First-principles data

Ti₂SiN (space group P6₃/mmc) by r2SCAN -> r2SCAN resistivity of a square wire of width 8 nm at room temperature, including any spin-orbit correction 17.5 micro-ohm cm, electron Drude lifetime τD at room temperature from r2SCAN, with spin–orbit correction if any 15.4 fs, phonon contribution to the resistivity at 77 K from Ziman's formula with the r2SCAN functional and any spin-orbit coupling (SOC) correction 1.14 micro-ohm cm, r²SCAN intraband plasma frequency with spin-orbit coupling correction, if any 4.94 eV, phonon-limited TCR at room temperature (r2SCAN, including any SOC correction) 0.434 % per K, ratio of the resistivity along the least conductive direction to that along the most conductive 4.53